We ran r2SCAN+rVV10 on cobalt phosphoselenide (space group P2$_{1}$/c) (remark: doubtful: the gap is so narrow that the bands may be inverted) and found that its m$_{e}$* is 0.74 m_0.
When KLiZnTe2 (space group C2/m) is calculated with DFT (r2SCAN), the m$_{e}$* is 0.21 m_0.
When Sr$_{6}$SeTe$_{5}$ (space group C2/m) is calculated with DFT (r2SCAN) (remark: doubtful), the m$_{e}$* is 0.36 m_0.
We ran r2SCAN+rVV10 on BaCaB4F16 (space group C2/m) and found that its m$_{e}$* is 1.32 m_0.